{"formula": "tetragonal BaCa2Zn", "sg": "#123", "xc": "HSE06", "calculated band gap Eg [eV]": 0.00}
{"formula": "orthorhombic Au3Ca6PdSb2", "sg": "#71", "xc": "PBEsol", "compression modulus [GPa]": 49}